Calculated properties

With HSE06 with spin-orbit coupling where it matters, over all directions, we obtain for ScInSe2 in R-3m (carriers: both) an electron effective mass m* of 0.88 m_e.

Calculations on BeSiS3 in Cmc2_1 with r2SCAN with the gap of HSE06, with independent particles yield a largest principal static electronic refractive index n(0) of 2.42 and a single-oscillator energy E_0 of 7.0 eV.

With r²SCAN, we obtain for L12 Fe3Pt in Pm-3m a D_calc of 11.46 g/cc, an energy above the convex hull of competing phases of 52 meV per atom, a cohesive energy of 5.07 eV atom⁻¹ and a DOS at E_F of 0.93 per eV per atom.

With r²SCAN, we obtain for the (210) face of ScHfAu4 in P4/mmm a vacuum work function of 4.09 eV.

Calculations on Mg2Zr5O12 in P1 with r²SCAN yield a D_calc of 5.27 g/cc and a cohesive energy of 7.01 eV atom⁻¹.

With HSE, we obtain for Zn3Al3N5 in R3m a calculated minimum direct band gap of 1.95 eV, a D_calc of 4.78 g/cc and an energy above the convex hull of competing phases of 112 meV per atom.

With HSE, we obtain for CdAu2SnS4 in P2/c a calculated minimum direct band gap of 1.66 eV.

Calculations on La4BiO4I in Cmmm (temperature: 300) with r²SCAN yield a LTC in the direction of easiest heat flow at 300 K from the phonon Boltzmann equation at the r2SCAN level of 5.32 W/m-K, an isotopically pure average lattice thermal conductivity at 300 K (r2SCAN, BTE) of 4.17 W/m-K, a τ_4ph⁻¹/τ_tot⁻¹ for heat-carrying modes (r2SCAN-BTE, T = 300 K) of 12.0 %, a Λ at κ_cum/κ_L = 0.5 (r2SCAN phonon BTE, 300 K) of 20.5 nm, an a-axis lattice thermal conductivity at 300 K (r2SCAN, phonon BTE) of 5.32 W/m-K and a component of the lattice thermal conductivity tensor along b at 300 K (DFT-r2SCAN, BTE) of 2.40 W/m-K.

Calculations on sphalerite ZnSe (temperature: 300, grain: 20) with HSE yield a lattice contribution to the thermal conductivity at 300 K, maximum over all directions (Boltzmann transport, HSE06) of 19.24 W/m-K, a direction-averaged LTC in the isotopically pure limit at 300 K (phonon BTE at the HSE06 level) of 20.46 W/m-K, a relative weight of the four-phonon channel in the scattering of phonons that carry heat, from HSE06-based Boltzmann transport at 300 K of 15.8 %, a κ-weighted median phonon MFP (HSE06, BTE, 300 K) of 102.6 nm, a lattice contribution to the a-axis thermal conductivity at 300 K (HSE06 + BTE) of 19.24 W/m-K and a b-axis lattice thermal conductivity at 300 K (HSE06, phonon BTE) of 19.24 W/m-K. In the lab, ZnSe (F-43m) shows a thermal conductivity of 18 W/(m K) (cubic, single crystal).

With Slack's formula on r2SCAN's elastic constants, we obtain for Ba2Si3O6(TeO3)2 in P2_13 a κ_L (Slack, 300 K) of 2.0 W/m-K.

Calculations on chalcopyrite BeGeN2 with r²SCAN yield an E_form of -0.76 eV atom⁻¹.

Calculations on PbTbF5 in P3m1 with HSE (remark: 4f levels left out) yield a calculated minimum direct band gap of 6.29 eV.